First-principles data

[r²SCAN+rVV10] a 3-atom Cu cluster on α-cristobalite SiO2(101) with 4.9 single silanols per nm², lowest form found, unreacted with the surface (remark: this method missed its lab check; may include a change of the surface itself; the intact adatom is only metastable): binding energy per atom against isolated adatoms (positive if bound) = 1.16 eV, energy to detach one atom as an isolated adatom = 1.32 eV